Relaxed structures from a DFT study of these cases:
- C on O's site with added H near the interface of amorphous Al2O3 on amorphous InGaZn4O7
- C on O's site near the interface of amorphous Al2O3 on amorphous InGaZn4O7

They can include metastable forms and reference structures, such as a clean host or a free molecule. Learned potentials proposed many of the starting structures, and made any amorphous part.

A periodic cell (Al52CGa11In11O154Zn44, net moment 2 μB), relaxed in HSE06:
273
Lattice="11 0 0 0 11 0 0 0 25.5228" pbc="T T T"
O 2.202 0.337 0.013
Al 3.642 1.371 0.021
Zn 3.63 4.394 0.068
Zn 0.583 1.368 0.196
O 5.551 3.871 0.166
Zn 2.398 6.909 0.175
O 8.612 7.834 0.196
Al 10.729 4.64 0.321
Zn 5.125 8.716 0.312
Zn 10.581 7.942 0.438
Ga 6.693 0.561 0.456
In 7.617 5.901 0.636
O 7.036 9.786 0.557
O 3.23 8.836 0.738
O 3.033 5.66 1.42
O 6.025 7.267 1.404
Zn 8.648 2.35 1.458
O 3.986 1.875 1.696
O 10.459 1.589 1.846
O 6.895 1.375 2.105
O 7.779 4.036 2.055
O 10.91 4.535 2.089
O 0.819 7.661 2.124
In 7.732 8.509 2.106
In 5.749 3.214 2.264
Zn 4.495 6.576 2.373
Zn 1.373 5.789 2.519
Zn 2.36 8.902 2.539
O 8.653 6.638 2.57
Zn 10.657 10.936 2.805
Ga 3.061 0.986 3.026
O 9.497 9.392 3.009
O 1.671 10.701 3.029
Zn 0.328 2.872 3.142
O 4.865 4.901 3.301
Zn 10.437 7.695 3.53
O 3.774 7.944 3.625
In 8.871 4.879 3.664
O 6.925 9.575 3.684
O 2.168 2.464 3.777
O 4.375 0.049 3.89
Zn 6.298 0.662 3.851
O 5.62 2.553 4.35
O 1.91 5.517 4.436
Zn 5.252 8.955 4.489
O 10.167 3.479 4.637
In 3.378 3.918 4.586
Ga 8.608 9.989 4.648
O 10.252 0.156 4.824
Zn 5.728 5.724 4.851
O 0.891 8.426 4.885
Zn 1.073 10.375 5.014
O 9.873 6.385 5.069
Zn 2.581 7.356 5.076
O 7.541 5.038 5.336
O 7.64 0.406 5.409
In 0.315 4.887 5.717
O 6.282 7.362 5.653
Zn 4.192 0.459 5.771
O 8.844 8.662 5.929
Zn 9.339 1.457 6.029
Ga 8.062 6.867 6.017
O 4.591 4.619 6.053
O 2.326 0.179 6.238
In 6.404 3.219 6.198
O 5.005 9.717 6.266
O 1.648 3.54 6.62
In 10.72 8.026 6.582
O 3.183 7.728 6.875
Zn 6.567 10.778 6.922
O 5.318 1.448 7.049
Zn 1.394 1.629 7.01
O 8.145 2.481 7.201
Zn 5.232 8.062 7.29
O 0.389 6.195 7.417
Zn 2.732 9.593 7.495
O 10.607 1.379 7.656
O 0.77 9.267 7.785
Zn 4.546 5.072 7.944
O 8.503 6.858 7.891
O 6.118 4.008 8.208
Zn 2.131 6.824 8.21
Ga 1.825 3.82 8.47
O 6.726 9.668 8.479
Zn 4.175 1.252 8.61
Zn 9.62 2.856 8.585
O 5.441 6.721 8.7
Zn 10.992 10.762 8.681
Zn 6.91 2.379 8.85
O 2.446 2.112 8.862
O 2.92 5.155 8.901
Zn 10.067 5.733 8.949
Zn 7.087 5.607 8.958
O 3.733 10.368 8.999
O 0.211 3.973 9.33
In 8.174 8.476 9.273
O 8.593 4.491 9.456
O 9.438 10.082 9.744
O 5.641 1.363 10.004
O 2.539 7.623 9.953
Zn 5.633 10.258 10.009
O 8.482 2.007 10.129
O 10.524 7.015 10.339
O 1.106 10.911 10.317
Zn 4.438 6.978 10.37
Ga 8.5 0.322 10.814
O 7.491 7.288 10.817
In 2.841 9.63 10.799
In 2.087 1.639 10.939
Ga 1.17 7.168 11.103
O 4.796 8.815 11.111
Ga 8.345 3.629 11.185
Zn 0.279 4.358 11.296
O 3.637 3.017 11.45
Zn 10.761 9.919 11.413
Ga 5.349 2.375 11.534
O 6.535 3.817 11.51
O 7.169 10.243 11.476
O 9.527 4.86 11.913
Zn 9.119 6.903 11.863
O 3.362 0.31 12.003
O 1.28 8.758 12.024
O 0.692 2.638 12.065
O 1.536 5.659 12.143
Zn 6.368 8.32 12.109
Zn 3.318 4.717 12.178
C 4.847 6.088 12.184
O 9.663 0.388 12.281
O 9.564 8.696 12.643
Zn 6.516 5.206 12.946
O 8.507 2.621 13.01
O 5.677 1.473 13.185
Ga 10.284 2.038 13.203
Zn 8.356 10.063 13.157
Al 4.18 0.44 13.528
O 8.074 6.242 13.664
Zn 0.175 8.583 13.686
Zn 9.498 4.991 13.904
O 2.777 4.44 14.131
Al 1.651 5.898 14.093
O 2.797 7.293 14.06
O 0.448 1.123 14.246
Ga 7.075 2.375 14.178
Zn 1.876 2.521 14.206
O 0.006 6.715 14.165
Zn 4.64 6.663 14.189
O 6.253 8.058 14.18
O 4.247 9.786 14.289
O 10.741 3.684 14.399
O 6.488 4.066 14.503
O 7.251 10.461 14.638
O 3.379 1.313 14.777
Al 2.86 8.808 14.94
O 1.298 9.592 14.902
Al 7.625 7.213 15.075
Al 5.792 9.59 15.202
Al 0.423 0.003 15.535
O 7.808 1.822 15.833
O 1.262 5.627 15.91
O 4.43 5.703 15.921
O 9.098 7.827 15.899
O 9.725 10.409 15.86
Al 8.124 0.128 15.99
Al 3.224 4.256 16.05
Al 10.761 6.752 15.966
O 1.848 3.118 16.116
Al 0.208 4.1 16.07
Al 5.981 4.537 16.141
O 4.716 3.18 16.262
O 6.964 6.165 16.333
O 5.266 0.022 16.422
Al 4.192 1.478 16.357
O 9.782 5.342 16.409
O 3.186 8.228 16.584
O 6.383 8.765 16.669
Al 9.806 9.031 16.98
O 0.777 0.504 17.088
O 0.317 8.115 17.056
O 10.732 3.038 17.32
O 7.255 3.893 17.277
Al 1.371 2.065 17.509
Al 8.407 5.223 17.546
Al 3.622 6.483 17.478
O 7.66 0.007 17.696
Al 7.661 2.193 17.714
O 3.136 1.432 17.755
O 3.11 4.777 17.809
Al 1.895 8.557 17.829
Al 6.512 7.434 17.887
Al 6.007 10.199 17.895
O 5.111 6.514 18.454
O 7.833 6.543 18.62
O 9.108 1.825 18.733
O 2.485 7.163 18.654
O 9.512 9.459 18.659
O 2.148 9.986 18.776
O 6.419 1.981 18.925
Al 3.223 0.344 19.116
O 1.352 2.857 19.114
Al 10.363 3.128 19.053
O 9.21 4.521 19.076
O 6.082 8.812 19.063
O 4.936 10.952 19.197
Al 9.083 0.154 19.271
Al 2.595 4.151 19.389
Al 5.79 3.2 19.951
O 3.998 3.205 20.113
O 1.257 5.259 20.064
O 0.756 8.384 20.15
Al 10.03 8.501 20.056
O 6.516 4.786 20.191
Al 8.293 5.596 20.169
Al 5.277 6.051 20.172
O 10.71 0.241 20.28
Al 2.111 6.939 20.357
Al 1.218 10.113 20.416
O 7.803 0.004 20.521
Al 6.112 0.597 20.468
O 9.416 6.977 20.465
Al 5.105 8.841 20.572
O 2.473 0.394 20.744
O 3.66 5.677 20.688
O 10.569 3.031 20.909
O 3.376 8.431 20.976
O 5.889 7.329 21.234
O 5.806 2.112 21.357
Al 0.688 4.3 21.397
O 9.444 9.207 21.58
O 5.425 10.245 21.563
Al 10.778 1.437 21.664
Al 4.143 2.71 21.911
O 8.447 5.568 22.038
O 2.302 3.741 22.096
O 1.895 6.664 22.134
Al 9.05 7.335 22.176
Al 8.382 10.561 22.209
O 0.959 10.085 22.343
Al 2.363 0.333 22.547
O 9.268 1.18 22.519
Al 3.353 5.399 22.543
Al 3.032 8.139 22.728
O 3.887 1.221 22.849
O 1.083 1.641 22.92
O 4.736 4.147 22.866
O 10.887 4.793 22.936
Al 6.007 7.291 23.114
O 7.691 7.918 23.075
O 6.941 0.327 23.182
O 4.244 6.894 23.201
O 10.478 7.529 23.226
Al 9.035 4.601 23.337
Al 5.15 10.716 23.305
O 7.619 3.422 23.423
Al 10.655 9.336 23.378
O 3.295 9.892 23.455
Al 7.968 1.702 23.589
Al 0.844 6.394 23.611
Al 1.65 3.302 23.795
O 9.034 9.974 23.858
Al 6.09 4.245 24.01
O 5.794 8.943 24.039
O 2.326 5.151 24.106
O 6.536 5.917 24.248
O 1.952 7.931 24.167
Al 7.753 8.96 24.543
O 2.98 2.779 24.83
Al 2.156 9.606 24.981
O 5.08 0.468 25.074
O 0.379 3.189 25.09
O 9.127 4.826 25.106
O 0.337 9.574 25.081
O 8.11 1.54 25.314
O 0.401 6.201 25.393

A periodic cell (Al52CGa11In11O154Zn44, net moment 2 μB), relaxed in HSE06:
273
Lattice="11 0 0 0 11 0 0 0 25.5228" pbc="T T T"
Al 3.625 1.347 0.027
Zn 3.577 4.392 0.034
Zn 0.559 1.343 0.17
O 5.522 3.884 0.16
O 8.565 7.761 0.165
Al 10.695 4.59 0.321
Zn 2.248 6.971 0.346
Zn 10.521 7.908 0.414
Zn 5.093 8.634 0.359
Ga 6.649 0.498 0.496
O 7.009 9.731 0.562
In 7.578 5.827 0.656
O 3.204 8.841 0.763
Zn 8.619 2.298 1.408
O 2.997 5.614 1.416
O 6.009 7.203 1.413
O 3.962 1.855 1.686
O 10.433 1.553 1.811
O 7.767 3.981 2.048
O 6.874 1.358 2.101
O 10.872 4.479 2.101
O 0.863 7.603 2.085
In 7.743 8.452 2.1
In 5.72 3.19 2.258
Zn 4.462 6.521 2.373
O 8.651 6.585 2.542
Zn 1.36 5.703 2.555
Zn 2.362 8.897 2.594
Zn 10.7 10.897 2.78
O 9.529 9.354 2.942
Ga 3.053 0.956 3.036
O 1.671 10.68 3.033
Zn 0.324 2.796 3.142
O 4.857 4.863 3.296
Zn 10.478 7.684 3.521
In 8.918 4.821 3.631
O 3.785 7.912 3.61
O 6.951 9.583 3.623
O 4.393 0.013 3.841
O 2.169 2.44 3.777
Zn 6.304 0.643 3.855
O 5.558 2.533 4.352
O 1.942 5.463 4.434
Zn 5.282 8.938 4.425
In 3.413 3.856 4.62
Ga 8.63 9.997 4.588
O 10.19 3.398 4.663
O 10.261 0.151 4.774
Zn 5.744 5.696 4.824
O 0.903 8.371 4.856
O 9.938 6.305 5.008
Zn 2.592 7.314 5.064
Zn 1.018 10.317 5.14
O 7.565 5.006 5.28
O 7.662 0.405 5.367
O 6.326 7.356 5.534
Zn 4.239 0.453 5.73
In 0.359 4.828 5.716
O 8.9 8.619 5.78
Ga 8.099 6.85 5.901
Zn 9.39 1.51 5.953
O 4.62 4.621 6.068
O 2.385 0.186 6.201
In 6.427 3.202 6.184
O 5.081 9.73 6.188
O 1.757 3.549 6.635
In 10.72 7.938 6.582
O 3.216 7.726 6.839
Zn 6.614 10.79 6.922
O 5.347 1.442 7.021
Zn 1.477 1.621 7.013
O 8.166 2.451 7.154
Zn 5.283 8.112 7.197
O 0.516 6.149 7.402
O 0.719 9.431 7.527
Zn 2.733 9.577 7.477
O 10.667 1.443 7.604
O 8.692 6.888 7.724
Zn 4.649 5.1 7.951
O 6.219 4.033 8.191
Zn 2.269 6.785 8.213
Ga 1.912 3.789 8.487
O 5.569 6.746 8.501
O 6.746 9.65 8.469
Zn 4.219 1.175 8.589
Zn 9.68 2.849 8.563
Zn 0.013 10.81 8.66
Zn 6.979 2.369 8.814
Zn 7.275 5.617 8.838
O 2.512 2.081 8.858
Zn 10.204 5.715 8.948
O 3.045 5.096 9.033
O 3.823 10.282 8.951
In 8.306 8.497 9.131
O 0.351 3.992 9.399
O 8.749 4.462 9.361
O 9.47 10.115 9.704
O 2.33 7.716 9.847
O 5.666 1.415 9.942
O 8.541 2.041 10.098
Zn 5.684 10.244 10.105
O 10.412 7.128 10.255
Zn 5.463 7.269 10.344
O 1.15 10.934 10.267
O 7.489 7.09 10.411
In 2.827 9.575 10.715
Ga 8.534 0.363 10.824
In 2.132 1.654 10.967
Ga 8.4 3.681 11.133
Zn 3.415 5.092 11.077
Ga 1.057 7.237 11.055
O 4.755 8.796 11.267
Ga 5.372 2.502 11.395
O 3.646 3.15 11.401
O 6.593 3.903 11.422
Zn 0.377 4.373 11.376
Zn 10.751 9.932 11.395
O 7.141 10.396 11.398
Zn 8.947 6.951 11.731
O 3.473 0.277 11.827
O 9.582 4.938 11.853
O 1.659 5.746 12.036
C 4.894 6.042 11.965
O 1.184 8.785 12.038
O 0.701 2.627 12.13
O 9.756 0.385 12.182
O 9.412 8.641 12.655
O 8.479 2.63 12.911
Zn 6.493 5.345 12.904
Zn 4.834 7.833 13.039
Zn 7.779 9.617 13.047
O 5.609 1.66 13.141
Ga 10.191 1.932 13.104
Al 4.109 0.54 13.42
O 8.057 6.253 13.665
Zn 0.035 8.579 13.701
Zn 9.719 5.295 13.803
O 3.05 7.54 13.877
Al 2.039 6.076 14.021
Ga 7.13 2.403 14.13
Zn 1.555 2.725 14.139
Zn 4.331 3.25 14.124
O 6.402 8.371 14.142
O 2.753 4.439 14.241
O 3.168 1.675 14.267
O 0.265 6.686 14.253
O 0.196 1.254 14.422
O 10.604 3.763 14.409
O 6.229 4.052 14.393
O 4.257 10 14.35
O 7.235 10.691 14.625
O 1.267 9.638 14.834
Al 2.884 8.927 14.945
Al 7.611 7.339 15.008
Al 5.82 9.799 15.277
Al 0.398 0.012 15.559
O 7.825 1.906 15.794
O 9.075 7.843 15.876
Al 8.159 0.201 16.005
O 4.373 5.688 16.026
O 1.863 6.023 16.005
O 9.743 10.436 15.975
Al 10.794 3.798 16.128
Al 5.925 4.785 16.085
Al 0.231 6.723 16.074
O 4.598 3.241 16.18
Al 2.983 4.443 16.158
O 6.831 6.394 16.245
O 1.52 3.269 16.279
O 5.351 0.175 16.576
O 10.139 5.441 16.613
O 3.209 8.427 16.591
O 6.391 8.92 16.715
O 7.42 4.179 17.009
Al 9.767 8.983 16.987
O 0.941 0.549 17.059
Al 4.86 1.79 17.138
O 0.366 8.209 17.077
O 9.873 2.9 17.259
Al 3.523 6.495 17.409
Al 1.641 2.01 17.542
Al 7.986 2.557 17.539
Al 8.581 5.383 17.561
O 7.76 0.018 17.744
Al 6.437 7.469 17.803
Al 1.955 8.666 17.832
O 3.088 4.735 17.945
O 3.305 1.54 17.961
Al 6.106 10.255 17.993
O 6.189 2.35 18.222
O 5.036 6.573 18.443
O 7.797 6.609 18.579
O 2.438 7.208 18.629
O 9.509 9.443 18.682
O 2.235 10.043 18.85
O 1.113 2.946 18.939
O 8.812 1.91 19.095
Al 10.218 3.087 19.11
O 9.19 4.589 19.115
O 6.001 8.829 19.088
Al 8.959 0.15 19.248
O 5.107 0.142 19.334
Al 3.347 0.345 19.263
Al 2.525 4.191 19.495
Al 5.756 3.108 19.733
O 3.96 3.114 20.114
O 6.463 4.702 20.063
O 1.151 5.301 20.072
Al 5.202 5.94 20.08
Al 10.022 8.513 20.075
Al 8.192 5.637 20.158
O 0.747 8.417 20.161
O 10.69 0.26 20.269
Al 2.042 6.965 20.334
Al 1.195 10.151 20.428
O 9.347 7.007 20.474
O 3.584 5.583 20.641
Al 5.058 8.647 20.573
O 7.773 10.817 20.562
O 2.461 0.425 20.797
Al 6.122 0.352 20.871
O 10.545 3.036 20.948
O 3.33 8.337 20.979
O 5.92 2.075 21.156
O 5.867 7.162 21.194
Al 0.581 4.37 21.422
Al 10.758 1.435 21.671
O 9.534 9.197 21.652
O 5.31 9.992 21.661
Al 4.273 2.635 21.851
O 2.196 3.769 22.042
O 8.378 5.558 22.026
O 1.848 6.642 22.136
Al 9.037 7.303 22.193
Al 8.421 10.496 22.229
O 0.959 10.084 22.365
O 9.249 1.136 22.528
Al 3.293 5.338 22.506
Al 2.36 0.326 22.584
Al 2.991 8.069 22.744
O 3.97 1.153 22.775
O 4.722 4.083 22.821
O 1.08 1.624 22.932
O 6.849 0.329 22.988
O 10.793 4.826 22.956
O 7.641 7.939 23.008
Al 5.985 7.218 23.082
O 4.223 6.827 23.163
Al 8.963 4.591 23.337
O 10.445 7.5 23.272
O 7.565 3.386 23.397
Al 10.625 9.314 23.366
Al 5.077 10.566 23.382
Al 7.907 1.667 23.543
O 3.268 9.849 23.48
Al 0.828 6.361 23.644
Al 1.655 3.272 23.764
O 8.973 9.952 23.894
Al 6.051 4.22 24.001
O 2.287 5.095 24.083
O 5.762 8.869 24.082
O 6.545 5.881 24.213
O 1.945 7.874 24.208
Al 7.707 8.894 24.547
O 3.017 2.738 24.761
Al 2.124 9.573 24.991
O 5.054 0.41 25.076
O 0.395 3.168 25.081
O 9.082 4.749 25.116
O 0.305 9.54 25.077
O 8.016 1.477 25.265
O 0.353 6.157 25.411
O 2.179 0.322 25.489

A periodic cell (Al52CGa11In11O154Zn44, charge -1, net moment 1 μB), relaxed in HSE06:
273
Lattice="11 0 0 0 11 0 0 0 25.5228" pbc="T T T"
O 2.195 0.343 0.004
Al 3.637 1.376 0.022
Zn 3.621 4.399 0.074
Zn 0.58 1.374 0.204
O 5.546 3.879 0.173
Zn 2.371 6.93 0.204
O 8.605 7.838 0.19
Al 10.723 4.641 0.328
Zn 5.116 8.717 0.316
Ga 6.686 0.565 0.459
Zn 10.569 7.946 0.453
In 7.612 5.902 0.647
O 7.03 9.79 0.553
O 3.221 8.848 0.74
O 3.027 5.667 1.421
O 6.013 7.275 1.401
Zn 8.64 2.354 1.463
O 3.977 1.89 1.691
O 10.456 1.601 1.846
O 6.887 1.387 2.099
O 7.779 4.038 2.066
O 10.91 4.542 2.094
O 0.823 7.669 2.122
In 7.731 8.514 2.105
In 5.742 3.229 2.281
Zn 4.488 6.584 2.382
Zn 1.371 5.795 2.533
O 8.629 6.635 2.549
Zn 2.362 8.921 2.551
Zn 10.672 10.943 2.8
Ga 3.056 1.006 3.03
O 9.505 9.401 2.982
O 1.672 10.716 3.027
Zn 0.323 2.879 3.154
O 4.858 4.917 3.313
Zn 10.457 7.726 3.555
O 3.776 7.963 3.624
In 8.872 4.898 3.675
O 6.927 9.6 3.666
O 2.17 2.49 3.771
O 4.381 0.075 3.874
Zn 6.301 0.684 3.855
O 5.641 2.575 4.355
O 1.917 5.542 4.437
Zn 5.263 8.966 4.495
In 3.365 3.937 4.624
Ga 8.611 10.02 4.623
O 10.168 3.484 4.651
O 10.253 0.179 4.803
Zn 5.724 5.754 4.861
O 0.885 8.44 4.892
O 9.892 6.385 5.04
Zn 1.058 10.384 5.046
Zn 2.583 7.385 5.088
O 7.544 5.077 5.339
O 7.654 0.438 5.391
O 6.279 7.397 5.65
In 0.323 4.909 5.72
Zn 4.205 0.503 5.755
O 8.857 8.671 5.859
Zn 9.358 1.499 6.012
Ga 8.054 6.901 6.029
O 4.609 4.637 6.059
O 2.34 0.225 6.205
In 6.419 3.257 6.216
O 5.016 9.768 6.242
O 1.695 3.579 6.598
In 10.696 8.038 6.607
O 3.203 7.767 6.868
Zn 6.576 10.837 6.914
O 5.324 1.493 7.035
Zn 1.43 1.668 7.006
O 8.157 2.502 7.198
Zn 5.281 8.159 7.331
O 0.415 6.22 7.407
Zn 2.752 9.628 7.472
O 10.636 1.429 7.626
O 0.78 9.335 7.71
Zn 4.595 5.129 7.945
O 8.582 6.953 7.87
O 6.168 4.079 8.218
Zn 2.156 6.858 8.203
O 6.711 9.662 8.423
Ga 1.861 3.853 8.465
Zn 4.195 1.266 8.608
Zn 9.649 2.911 8.561
O 5.455 6.775 8.684
Zn 0.046 10.815 8.663
O 2.465 2.142 8.854
Zn 6.933 2.455 8.88
O 2.953 5.19 8.876
Zn 10.088 5.778 8.956
O 3.737 10.395 8.967
Zn 7.109 5.71 9.07
O 0.243 4.008 9.314
In 8.187 8.565 9.307
O 8.618 4.538 9.445
O 9.506 10.131 9.7
O 5.655 1.401 9.985
O 2.542 7.642 9.95
Zn 5.693 10.283 10.037
O 8.548 2.066 10.102
O 10.575 7.034 10.346
O 1.137 10.926 10.309
Zn 4.418 6.962 10.358
O 7.548 7.229 10.723
Ga 8.594 0.39 10.781
In 2.877 9.644 10.786
In 2.107 1.658 10.946
Ga 1.211 7.166 11.138
O 4.826 8.887 11.082
Ga 8.376 3.657 11.177
Zn 0.324 4.364 11.296
O 7.26 10.294 11.323
Zn 10.793 9.925 11.417
Ga 5.342 2.376 11.535
O 3.634 3.026 11.491
O 6.561 3.793 11.496
Zn 9.142 6.899 11.844
O 9.561 4.87 11.905
O 3.365 0.319 12.01
O 0.675 2.627 12.05
O 1.305 8.771 12.042
Zn 6.13 7.828 12.072
O 1.55 5.649 12.168
C 4.886 6.12 12.154
O 9.69 0.379 12.284
Zn 3.455 4.765 12.256
O 9.563 8.687 12.616
Zn 6.495 5.175 12.936
O 8.522 2.625 13.004
Zn 8.225 9.974 13.027
O 5.687 1.452 13.177
Ga 10.292 2.014 13.197
Al 4.188 0.42 13.53
O 8.079 6.215 13.666
Zn 0.159 8.569 13.683
Zn 9.501 4.972 13.892
Al 1.625 5.862 14.1
O 2.759 7.263 14.089
Ga 7.084 2.36 14.158
Zn 1.881 2.513 14.214
O 2.742 4.401 14.181
Zn 4.577 6.554 14.162
O 10.987 6.702 14.18
O 6.219 7.983 14.233
O 0.455 1.12 14.265
O 4.232 9.764 14.291
O 10.739 3.672 14.409
O 6.481 4.038 14.51
O 7.235 10.402 14.603
O 3.382 1.294 14.78
Al 2.848 8.784 14.938
O 1.283 9.57 14.918
Al 7.608 7.163 15.079
Al 5.783 9.523 15.183
Al 0.409 10.985 15.54
O 7.797 1.783 15.813
O 1.236 5.607 15.933
O 4.42 5.669 15.94
O 9.075 7.797 15.919
O 9.712 10.385 15.862
Al 8.101 0.084 15.95
Al 10.739 6.726 15.977
O 1.831 3.088 16.147
Al 0.193 4.078 16.084
Al 3.205 4.227 16.062
Al 5.968 4.5 16.146
O 4.702 3.152 16.283
Al 4.183 1.448 16.359
O 9.765 5.315 16.431
O 6.965 6.122 16.36
O 5.259 10.997 16.424
O 3.179 8.212 16.59
O 6.377 8.751 16.686
Al 9.791 9.01 16.979
O 0.753 0.474 17.103
O 0.299 8.094 17.07
O 10.712 3.011 17.332
O 7.241 3.847 17.289
Al 1.351 2.035 17.521
Al 8.379 5.196 17.549
Al 3.611 6.465 17.478
O 7.65 0.001 17.679
Al 7.644 2.136 17.701
O 3.123 1.401 17.761
O 3.097 4.76 17.823
Al 1.884 8.537 17.82
Al 6.506 7.416 17.894
Al 6.001 10.175 17.886
O 5.097 6.51 18.465
O 7.817 6.519 18.638
O 9.088 1.806 18.746
O 2.473 7.149 18.658
O 9.499 9.442 18.662
O 2.133 9.96 18.784
O 6.405 1.947 18.934
Al 3.213 0.313 19.116
O 1.337 2.834 19.127
Al 10.339 3.11 19.058
O 9.193 4.502 19.09
O 6.093 8.799 19.075
O 4.923 10.917 19.201
Al 9.077 0.135 19.27
Al 2.577 4.128 19.388
Al 5.782 3.186 19.945
O 3.99 3.199 20.117
O 1.251 5.246 20.071
Al 10.022 8.485 20.057
O 6.502 4.771 20.2
Al 8.283 5.583 20.176
Al 5.269 6.043 20.178
O 0.746 8.368 20.169
O 10.703 0.227 20.284
Al 2.107 6.927 20.36
Al 1.209 10.096 20.421
Al 6.105 0.589 20.457
O 9.41 6.962 20.472
O 7.796 10.991 20.522
Al 5.103 8.837 20.571
O 2.465 0.377 20.746
O 3.655 5.674 20.703
O 10.556 3.02 20.917
O 3.373 8.427 20.981
O 5.881 7.321 21.242
O 5.8 2.102 21.357
Al 0.678 4.288 21.4
O 9.435 9.197 21.58
O 5.422 10.24 21.567
Al 10.771 1.425 21.666
Al 4.14 2.706 21.913
O 8.434 5.563 22.047
O 2.294 3.734 22.099
O 1.889 6.662 22.14
Al 9.042 7.33 22.179
Al 8.374 10.552 22.207
O 0.95 10.08 22.35
Al 2.356 0.328 22.547
O 9.259 1.172 22.518
Al 3.345 5.394 22.549
Al 3.027 8.133 22.732
O 3.879 1.217 22.848
O 1.075 1.636 22.92
O 4.73 4.141 22.872
O 10.877 4.789 22.937
Al 6 7.288 23.117
O 7.683 7.92 23.074
O 6.936 0.32 23.187
O 4.238 6.889 23.211
O 10.471 7.523 23.229
Al 9.027 4.597 23.345
Al 5.144 10.713 23.305
O 7.612 3.417 23.429
Al 10.648 9.329 23.383
O 3.288 9.889 23.456
Al 7.963 1.696 23.591
Al 0.84 6.391 23.616
Al 1.645 3.303 23.797
O 9.029 9.971 23.857
Al 6.084 4.246 24.017
O 5.784 8.941 24.041
O 2.313 5.147 24.107
O 6.535 5.916 24.25
O 1.947 7.929 24.172
Al 7.744 8.962 24.543
O 2.979 2.783 24.827
Al 2.148 9.609 24.98
O 5.074 0.471 25.073
O 0.376 3.192 25.093
O 9.121 4.823 25.112
O 0.33 9.572 25.084
O 8.11 1.538 25.315
O 0.39 6.204 25.397
